Simulation summary

[MS2] Ge3Pb5 in P-43m, No. 215 (remark: doubtful: it includes the strain energy of another functional's geometry): formation energy per atom = 0.3 eV per atom
[WC] MgPb3SeTe3 in R3m, No. 160 (remark: doubtful: it includes the strain energy of another functional's geometry): formation energy per atom = -0.4 eV per atom
[PBEsol] Ga4MgO8Zn in R3m, No. 160: formation energy per atom = -2.0 eV per atom
[r2SCAN] Mg2S3Sr in P-3m1, No. 164: formation energy per atom = -1.9 eV per atom
[r2SCAN] CdPb2SeTe2 in Imm2, No. 44: formation energy per atom = -0.5 eV per atom
[OFR2] Hf3ZrN3 in R3m (remark: doubtful: it includes the strain energy of another functional's geometry): formation energy per atom = -1.7 eV per atom
[r2SCAN] AuLiMgTi in F-43m, No. 216: formation energy per atom = -0.3 eV per atom
[AM05] AsNb2P3Ta2 in Cm, No. 8 (remark: doubtful: it includes the strain energy of another functional's geometry): formation energy per atom = -0.9 eV per atom
[r2SCAN+D3(BJ)] ZnAgAsO4 in Cmcm: formation energy per atom = -1.2 eV per atom
[AM05] TiMoNi in Fmmm (remark: doubtful: it includes the strain energy of another functional's geometry): formation energy per atom = -0.2 eV per atom
[HSE06] Ag2SrZr in P4/mmm, No. 123: formation energy per atom = 0.0 eV per atom
[HSE06] AgAuCuZn in Pmmm, No. 47 (remark: doubtful: it includes the strain energy of another functional's geometry): formation energy per atom = -0.1 eV per atom
[PBEsol] O8PbSiSn2 in Cmm2, No. 35: formation energy per atom = -1.7 eV per atom
[AM05] ordered HgSe0.8Te0.2 in R3m, No. 160 (remark: doubtful: it includes the strain energy of another functional's geometry): formation energy per atom = -0.2 eV per atom
[r2SCAN+SOC] η-N2Ti3: formation energy per atom = -1.7 eV per atom
[HSE06] Co3NiGa4Ge4 in I-42m (remark: not the ground state): formation energy per atom = -0.2 eV per atom
[MACE-MPA-0 (machine-learned potential)] Mg4ZnSe5 in R-3m: formation energy per atom = -1.1 eV per atom
[PBEsol] AgHg2BS4 in Pmn21: formation energy per atom = -0.3 eV per atom
[optB86b-vdW] La2Mn2O3Se2 in I4/mmm (remark: doubtful: it includes the strain energy of another functional's geometry): formation energy per atom = -2.3 eV per atom
[r2SCAN-L] ThCr2Si2-type SrCo2Si2 in I4/mmm (remark: doubtful: it includes the strain energy of another functional's geometry): formation energy per atom = -0.5 eV per atom
[MACE-MPA-0 (machine-learned potential)] AsMg2Ni3 in R-3m, No. 166: formation energy per atom = -0.4 eV per atom
[r2SCAN] B2LaOs2 in Fddd, No. 70: formation energy per atom = -0.5 eV per atom
[PBEsol] TaMoRuPt in Pmmm: formation energy per atom = -0.4 eV per atom
[PBEsol] CdLaMgSc in F-43m, No. 216: formation energy per atom = -0.2 eV per atom